Simulation summary

GGA-PBEsol gives N2 O5 Zr4 in C2/m, #12 a volume per atom of 14.3 Å³ per atom.

r2SCAN+rVV10 predicts that a (102)-oriented Ac1 Cd1 Sb1 Se1 surface in Pmmn, #59 has a work function Φ of 4.07 eV.

GGA-PBEsol predicts that Ba1 Bi1 O3 in P-1, #2 has a density ρ of 7.17 g/cm3 and an E_compound − E_competing phases of 84 meV atom⁻¹. In experiments on Ba1 Bi1 O3 (orthorhombic), the density is 7.88 g/cm³.

r²SCAN predicts that a (105)-oriented Ni2 Pt3 surface in I4/mmm, #139 has a work function Φ of 5.12 eV.

r²SCAN predicts that a (001)-oriented Co3 Ga4 Mg9 O9 surface in P4/mmm, #123 (remark: on the Ga side of (001), nearest to Ga) has a DFT-r2SCAN reaction barrier for H2 dissociation starting from the free molecule and clean surface of 0.28 eV and an energy of the H2 dissociation transition state with the r2SCAN functional of 0.28 eV.

r²SCAN gives O4 Tc1 Ti1 in P-421m, #113 a highest magnetic moment on any atom of 1.58 μ_B, a magnetization of 0.00 T and an energetic preference for ferromagnetism over the lowest-lying alternative ordering of -106 meV per magnetic atom.

r²SCAN gives Cu1 Ge2 Ni7 Si2 in Pm, #6 a B0 of 192 GPa.

r²SCAN gives Na4 Se5 Zn3 in Pnma, #62 a net spin moment of 0.00 μ_B/atom.

r2SCAN+rVV10 predicts that Be3Zn5As4I4 in P1 has a net spin moment of 0.00 μ_B/atom.

r²SCAN gives SrSO4 in I41/a an enthalpy of formation of -2.39 eV per atom. As measured, SrSO4 (celestite, Pnma) has a formation enthalpy of -345.3 kcal/mol (298 K).

r²SCAN gives a (100)-oriented Mg1 O3 Th1 surface in Pnma, #62 an IP of 5.73 eV.

HSE gives Dy1 K1 O2 in R-3m, #166 (remark: 4f moments left out) a net spin moment of 0.00 μ_B/atom.

r²SCAN predicts that Al1 Fe1 N2 in Pna21, #33 has a shear modulus μ of 89 GPa and a Young's modulus of elasticity of 231 GPa.

r²SCAN gives Al1 As1 Mg10 P20 Si8 in I-4, #82 a net spin moment of 0.00 μ_B/atom.

r²SCAN gives Cr1 Fe2 Pt4 in P4/mmm, #123 a B0 of 219 GPa.

r2SCAN+rVV10 gives Bi3 Cs1 Pb2 Ti3 in P-3m1, #164 a density ρ of 7.91 g/cm3, an E_compound − E_competing phases of 25 meV atom⁻¹, an atomization energy per atom of 3.56 eV per atom and a total DOS at the Fermi energy of 0.45 per eV per atom.

GGA-PBEsol predicts that Cd6 Ir1 La4 Sn6 in Im-3m, #229 has a B0 of 72 GPa.

r2SCAN+rVV10, against HSE06's band edges predicts that Si on P's site in In4GaAl3P8 in P1 has an acceptor energy level EA measured from the top of the valence band of 0.49 eV, a deepest defect level measured from the nearest band edge of 0.49 eV, a photon energy at the acceptor emission maximum of 1.74 eV and a defect capture barrier Eb (classical) of 5.87 eV.

r²SCAN predicts that TbCrSi in P-62m has a lowest antisite pair formation energy of 1.70 eV.

r2SCANh predicts that O7 Si2 Ti2 in C2/m, #12 has a net spin moment of 0.00 μ_B/atom.

r²SCAN predicts that Ca1 O1 Sc2 in P4/nmm, #129 has a volume per atom of 19.5 Å³ per atom.

r2SCAN+rVV10 predicts that Ge1 Os1 S1 in Pmn21, #31 has a density ρ of 10.26 g/cm3, an E_compound − E_competing phases of -28 meV atom⁻¹ and an atomization energy per atom of 5.57 eV per atom.

r2SCAN+rVV10 predicts that B18 Na3 Ti8 in P-6m2, #187 has a net spin moment of 0.00 μ_B/atom.

r2SCAN+rVV10 predicts that Ca2IrAs in Cmcm has a density ρ of 6.86 g/cm3, an atomization energy per atom of 4.63 eV per atom and a total DOS at the Fermi energy of 0.177 per eV per atom.